compound  system  functional  remark  adsorption energy of the intact molecule, negative when bound [eV]
clean Ru(0001)  bis(cyclopentadienyl)cobalt adsorbed on a full inhibitor layer of aniline (bound by aniline → C6H6N* + ½ H2; 1.9 per nm²), 1.57 nm² periodic slab model  r2SCAN+rVV10  not checked against measurements  -1.00
clean W(110)  HfCl4 adsorbed on a full inhibitor layer of acetone (bound by acetone → C3H5O* + ½ H2; 4.7 per nm²), 1.48 nm² periodic slab model  r2SCAN+rVV10  not checked against measurements; the adsorbed precursor has a lower state, perhaps behind a barrier  -0.47
amorphous MoO3 with 4.1 OH per nm² (a model of molybdenum's native oxide)  tricarbonyl(trimethylenemethane)ruthenium adsorbed on a full inhibitor layer of aniline (bound by aniline + OH* → C6H6N* + H2O; 2.7 per nm²), less one molecule per cell,, 1.46 nm² cell  optB88-vdW//r2SCAN+rVV10  not checked against measurements; one patch of a glass that a learned potential made  -1.22
clean Co(0001)  H2 adsorbed on a full inhibitor layer of acetylacetone (enol) (bound by Hacac → C5H7O2* + ½ H2; 2.7 per nm²), 1.47 nm² periodic slab model  optB88-vdW//r2SCAN+rVV10  r2SCAN+rVV10 missed its lab check on layers' densities and losses  -0.11
bare TiN(100) slab  MoCl5 adsorbed on a full inhibitor layer of butylsilane (bound by SiH3(nBu) → SiC4H11* + ½ H2; 5.6 per nm²), less one molecule per cell,, 1.78 nm² periodic slab model  rev-vdW-DF2//r2SCAN+rVV10  not checked against measurements; the adsorbed precursor is ionized, so this holds only at about one per cell  -0.92
a-SiO2 with a surface OH coverage of 4.1 per nm²  bis(ethylcyclopentadienyl)ruthenium adsorbed on a full inhibitor layer of phenol (bound by phenol + OH* → C6H5O* + H2O; 4.1 per nm²), 1.45 nm² periodic slab model  rev-vdW-DF2//r2SCAN+rVV10  not checked against measurements; one patch of a glass that a learned potential made; the slab has a lower form  -0.80
Cl(0.5 ML, fourfold hollow)/Cu(100) in a c(2×2) structure  RuO4 adsorbed, 1.01 nm² periodic slab model  optB88-vdW//r2SCAN+rVV10  not checked against measurements  -0.37
disordered RuO2 on Ru(0001) with an OH density of 3.8 nm⁻² (ruthenium native-oxide model)  HfCl4 adsorbed on a full inhibitor layer of butanethiol (bound by BuSH + OH* → C4H9S* + H2O; 3.8 per nm²), 1.57 nm² periodic slab model  optB88-vdW//r2SCAN+rVV10  not checked against measurements; includes a rearrangement of the surface; its electronic state is in doubt; one patch of a glass that a learned potential made  -1.30
amorphous WO3 with 4.1 OH per nm² (a model of tungsten's native oxide), carrying the product of O-H* + Ru(acac)2(CO)2 → O-Ru(acac)(CO)2* + Hacac  H2 adsorbed, 1.46 nm² cell  HSE06-D3(BJ)//r2SCAN+rVV10  not checked against measurements; one patch of a glass that a learned potential made; the precursor's own reaction is doubtful  -0.20
wurtzite CoO(0001) with 5.7 bridging OH per nm² (a model of cobalt's native oxide)  MoO2Cl2 adsorbed on a full inhibitor layer of acetylacetone (enol) (bound by Hacac + OH* → C5H7O2* + H2O; 2.8 per nm²), less one molecule per cell,, 1.40 nm² cell  HSE06-D3(BJ)//r2SCAN+rVV10  not checked against measurements; includes a rearrangement of the surface  -3.30
a-HfO2 with a surface OH coverage of 6.7 per nm²  tris(acetylacetonato)ruthenium adsorbed, 2.39 nm² periodic slab model  r2SCAN+rVV10  not checked against measurements; one patch of a glass that a learned potential made  -1.56
pristine C54-TiSi2(001)  H2O adsorbed on a full inhibitor layer of aniline (bound by aniline → C6H6N* + H*; 4.5 per nm²), 1.57 nm² periodic slab model  RPBE//r2SCAN+rVV10  r2SCAN+rVV10 missed its lab check on layers' densities and losses; the slab has a lower form  -0.03